DFT results

r²SCAN+D3(BJ) run on tetragonal RbCl2 (I4/mmm) finished: me* = 1.43 m0
MACE-MPA-0 (machine-learned potential) run on orthorhombic Co5CuTi6 (Cmmm), under biaxial strain of +1% in the (100) plane finished: elastic strain energy = 1.572 meV per atom, direction-averaged in-plane stress σip (positive for tension) = 1.840 GPa